MS2 gives orthorhombic La2Ni3 (Cmce, no. 64) (under uniaxial strain of -1% in the [001] direction) a density of states within about 0.2 eV of the Fermi level of 0.819 states/eV per atom. HSE06+D3 predicts that triclinic C10H8ClNO2S (P-1, no. 2) (remark: doubtful) has a hole mass (harmonic mean over directions) of 6.043 m_e. SCAN+rVV10 predicts that tetragonal Mn2CuGe (P4/mmm, no. 123) (parallel spins) has a largest spin moment on one atom of 3.052 μB. PET-OMat-S (machine-learned potential) gives monoclinic PdSi2 (C2/m, no. 12) a volume of 15.9 Å³/atom.